First-principles data

Within r2SCAN, the Si_Ru + N_i defect complex in Ru (ruthenium) (P6<sub>3</sub>/mmc) (96-site supercell, 4.50 Å apart, sharing 1 host neighbour, N beside 6 Ru) is found to have a change in total relaxation volume on association of the two defects of -0.3 Å³, a largest displacement among the host lattice atoms of 0.15 Å, a Si Bader charge of 0.36 e, a closest Si-Ru contact of 2.57 Å, a displacement of Si from the ideal lattice site of 0.07 Å and a N Bader charge of -1.08 e.
Within r2SCAN, the substitutional Co-F pair (both on Cu sites) in Cu (copper) (Fm-3m) (108-site supercell, 4.61 Å apart, on lattice sites 4.37 Å apart, sharing no host neighbours) is found to have a change in total relaxation volume on association of the two defects of 0.0 Å³, a largest displacement among the host lattice atoms of 0.06 Å, a Co Bader charge of 0.20 e, a closest Co-Cu contact of 2.51 Å, a displacement of Co from the ideal lattice site of 0.01 Å and a F Bader charge of -0.75 e.